Calculated properties

crystal  symmetry  method  volume per atom [Å3/atom]
Mo6Ta5W  Immm  r2SCAN+rVV10  16.3